Calculated properties

compound & symmetry & method & wavenumber of the lowest-lying optical phonon at the Brillouin zone centre (negative if imaginary) [cm-1] \\
\hline
rhombohedral GaO$_6$ScZn$_3$ & R3m, #160 & SevenNet-l3i5+D3(BJ) (machine-learned potential) & 56.35 \\
cubic O$_3$SrTi & - & PBEsol & -79.02 \\